We ran PBEsol on Nb2AlSb3 in P-4m2 (remark: doubtful) and found that its resistivity at 300 K is 36.4 μΩ cm.

We ran r2SCAN on Sr$_{2}$Al$_{3}$Sn in R-3m, No. 166 and found that its resistivity at 300 K is 25.8 μΩ cm.

When TaW$_{2}$Mo$_{2}$C$_{5}$ in P3m1, No. 156 is calculated with PBEsol, the resistivity at 300 K is 21.4 μΩ cm.

We ran PBEsol on TiPdZn$_{2}$ in Pmmn, No. 59 and found that its resistivity at 300 K is 45.7 μΩ cm.

We ran PBEsol on Hf$_{2}$MoSb in P4/mmm, No. 123 and found that its resistivity at 300 K is 29.6 μΩ cm.

When Sr$_{4}$Zn in Pm-3m, No. 221 (on the lattice of Sr4Ag) is calculated with r2SCAN, the resistivity at 300 K is 61.7 μΩ cm.

When NbZr3Ga2 in Fmm2 is calculated with PBEsol, the resistivity at 300 K is 38.8 μΩ cm.

We ran r2SCAN on Rh$_{2}$ZnGe in Fm-3m, No. 225 and found that its resistivity at 300 K is 14.6 μΩ cm.